DFT results

MgAgGe (space group P4/nmm); r²SCAN; phonon-limited resistivity at room temperature along the most conductive direction (r2SCAN): 11.94 uOhm cm; resistivity ratio of the least conductive to the most conductive direction at the r2SCAN level: 1.49; phonon contribution to the resistivity at 77 K (Ziman formula, r2SCAN meta-GGA): 2.35 uOhm cm; temperature coefficient of the phonon-limited resistivity at room temperature in r2SCAN: 0.355 % per K; r2SCAN Drude scattering time τ at room temperature: 12.2 fs; ħω_p (r²SCAN): 5.46 eV
ScRhBi (space group F-43m); r²SCAN; phonon-limited resistivity at room temperature along the most conductive direction (r2SCAN): 30.39 uOhm cm